{"formula": "rhombohedral LiFeC2O6", "sg": "R32", "case": "-0.75% [0001] uniaxial strain", "xc": "GGA-PBE", "average volume per atom [Å³ per atom]": 10}
{"formula": "TaW2Mo2", "sg": "C2/m", "case": "-0.8% biaxial strain in the (001) plane", "xc": "r²SCAN", "mean density of states in a window of roughly ±0.2 eV centred on EF [states/eV per atom]": 0.410, "strain energy [meV/atom]": 2.861, "half-trace of the in-plane stress tensor (compression negative) [GPa]": -3.555}
{"formula": "L12 TiCo3", "xc": "r²SCAN", "remark": "doubtful", "total magnetic moment per atom [μ_B/atom]": 0.7}
{"formula": "tetragonal ordered KCl0.5Br0.5", "sg": "P4mm", "xc": "GGA-PBE", "crystal density [g/cm³]": 2.656, "average nearest-neighbor distance [Å]": 3.386, "lattice parameter along the a axis [Å]": 3.925, "length of lattice vector c [Å]": 23.56, "mean radius of the first coordination shell around the potassium site [Å]": 3.575}
{"formula": "rhombohedral ScBi2FeO6", "sg": "R3", "case": "(0001) plane strained biaxially by +1%", "xc": "GGA-PBEsol", "remark": "not the ground state", "lattice parameter along the a axis [Å]": 5.697, "length of lattice vector c [Å]": 13.96, "crystal density [g/cm³]": 7.806, "average nearest-neighbor distance [Å]": 2.061, "smallest first-neighbour distance of iron [Å]": 1.959, "largest Fe–ligand distance in the first coordination shell [Å]": 2.157}
{"formula": "trigonal SbBN2", "sg": "P-3m1", "case": "+4.5% [0001] uniaxial strain", "xc": "LDA", "harmonic average of the effective mass of holes over crystal directions [m₀]": 0.560}
{"formula": "orthorhombic ordered Mg0.4Zn0.6O", "sg": "Imm2", "case": "(010) plane strained biaxially by +2.4%", "xc": "GGA-PBEsol", "strain energy [meV/atom]": 9.294, "half-trace of the in-plane stress tensor (compression negative) [GPa]": 5.383}
{"formula": "In2SbAl2As5", "sg": "R3m", "case": "on the lattice of In2GaAl2As5", "xc": "LDA", "theoretical energy gap [eV]": 0.0}